Computed values

Formula & Symmetry & Case & Method & Remark & Result \\
\hline
TiNiCl$_{6}$ & #162 & - & vdW-DF-cx & - & total magnetic moment per atom 0.25 Bohr magnetons per atom \\
trigonal ZrNb2ReS8 & P3m1 & shear strain of +4.5% between the [1-100] and [11-20] directions & vdW-DF2 & - & theoretical band gap 0.00 eV \\
Mn$_{4}$Ni$_{5}$ & #139 & - & MEAM (force field) & not the ground state; without LO-TO splitting & maximum zone-center phonon frequency (no LO-TO splitting) 252 1/cm \\
Ba$_{3}$Ge$_{2}$Si$_{2}$ & #71 & under biaxial strain of +0.75% in the (001) plane & DFT-r2SCAN & - & unit-cell edge length a 4.223 Å; cell parameter along the b axis 5.131 Å; unit-cell parameter c 19.18 Å; D$_{calc}$ 4.902 g/cm³; mean nearest-neighbor separation 2.891 Å; shortest bond length from Ge to its first coordination sphere 2.505 Å \\